According to harmonic transition-state theory on RPBE//rev-vdW-DF2, the elementary step HCOOH* → COOH* + H* on the Ru(10-15) surface precovered by 2.4 Me-amd nm⁻² (1.69 nm² cell, Me-amd: N,N'-dimethylacetamidinate) (remark: no saddle, as the path falls straight to the products) has a log10 of the backward rate constant in s⁻¹ (300 °C, per site at unit coverages) of 3.3.